Q: What does DFT-PBEsol give for ordered AlP₀.₅As₀.₅ in P3m1, trigonal?
A: The hole mass (harmonic mean over directions) is 0.338 m_e.

Q: What does DFT-r2SCAN give for GeHfO₄ in P2₁, monoclinic (remark: doubtful)?
A: The hole mass (harmonic mean over directions) is 2.788 m_e.

Task: estimate the DFT-PBEsol result for ZrSiN₂O in Cc, monoclinic (constrained to the GeSiN₂O lattice).
Answer: hole mass (harmonic mean over directions) 1.154 m_e

Task: estimate the LAK result for Sc₂GaAl₃N₆ in P1̄, triclinic.
Answer: hole mass (harmonic mean over directions) 0.409 m_e

Q: What does PBE+D3(BJ) give for Li₄BaN₂ in I4₁/amd, tetragonal (+1% equibiaxial strain in (110), other strain components zero) (remark: doubtful)?
A: The hole mass (harmonic mean over directions) is 2.086 m_e.

Q: What does DFT (LDA) give for ordered In₀.₇₅Ga₀.₂₅S in P3m1, trigonal?
A: The hole mass (harmonic mean over directions) is 0.210 m_e.

Q: What does DFT-PBEsol give for SiO₂ in P6₂22, hexagonal (pressurized to 4 GPa) (remark: doubtful)?
A: The hole mass (harmonic mean over directions) is 2.965 m_e.

Q: What does DFT-PBEsol give for a 2D sheet of ScSbSeTe₂?
A: The hole mass (harmonic mean over directions) is 0.203 m_e.